Calculated properties

- alpha-quartz SiO2 in P3221, N on O's site next to interstitial Cu, charge +2, spin 1, about C1 symmetry, nucleus: O with 2 Si at 1.59 to 1.63 Å, 2.61 Å from the atom with the most spin: PBEsol on HSE06 geometries isotropic ¹⁷O HFCC -6.20 MHz, anisotropic ¹⁷O hyperfine coupling constant b (A∥ = a + 2b) -5.00 MHz, ¹⁷O nuclear quadrupole coupling e²Qq/h -4.54 MHz, local spin population from Voronoi analysis 0.064 electrons